| crystal | case | theory | defect formation energy with E_F halfway between the VBM and CBM [eV] |
|---|---|---|---|
| C-type Sc₂O₃ | Ta in an interstitial position (Taᵢ), in the growth environment that most promotes this defect | r2SCAN with HSE06 band edges | 2.80 |